Computed values

The (001) surface of PtPd2Cu (Cmcm) (5.7 Å film) was studied in PET-OMAD-S (machine-learned potential), where its γ_surf equals 1.9 J m-2.

A (10-10) slab of IrTa3Zr2 (P63/mmc) (14.3 Å slab) was studied in TASK, where its work function Φ equals 3.4 eV.

Within r2SCAN+SOC, Zr4RuN2 (Cmcm) is found to have an electronic density of states near the Fermi level (within about 0.4 eV) of 0.453 states/eV per atom.

Within PBEsol+DMFT, the (001) surface of wolframite-type FeVO4 (P2/c) (7.1 Å film) (remark: not the ground state) is found to have a calculated electronic band gap of 1.4 eV. Measurements on bulk FeVO4 (phase I, P-1) find a band gap of 2.1 eV.

Fr3HCl2 (P-3m1) was studied in DFT (PBEsol), where its calculated largest spacing between adjacent energy levels near the Fermi level equals 2.571 eV and its calculated occupied-unoccupied gap equals 2.571 eV.

Within r2SCAN meta-GGA, ordered Mg0.5Cd0.5Te (R3m) is found to have a calculated minimum direct band gap of 1.768 eV.

Within DFT-LDA, a (101) film of RbIF (about 8 Å thick (on the ordered crystal's own axes), with Cs for the outermost Rb) is found to have a valence band maximum below the vacuum level of 4.2 eV.

A (001) thin film of GaHg2CsSe4 (approximately 9 Å thick, indexed in the ordered unit cell, with Cu on the outermost Hg sites) was studied in HSE06 hybrid DFT (remark: doubtful: a missing or small moment may come from starting with too little spin, or none), where its calculated electronic band gap equals 0.0 eV.